Simulation summary

potassium hexabromoselenate(IV) (space group Fm-3m), uniaxial strain ε = -2% along [111] by PBE (remark: doubtful) → directional harmonic mean hole mass ⟨1/m_h*⟩⁻¹ 1.132 m_e